First-principles data

- Ag2MnGeS4 [I-4]: r2SCAN E$_{f}$ -0.5 eV per atom